Computed values

crystal & system & functional & remark & binding energy (positive if bound) relative to 2 separate atoms of interstitial H 5.1 Å into the GaN (Fermi level at mid-gap of GaN) [eV] \\
\hline
V_GaH_2 complex near the Al$_2$O$_3$/GaN(0001) interface & 3.4 Å from the Al$_2$O$_3$/Ga-face GaN(0001) interface (interface 1), on the GaN side & HSE06 & one site in one model; the defect moves or rebonds away from this site; includes a wider rearrangement of the stack; not checked against measurements & 6.16 \\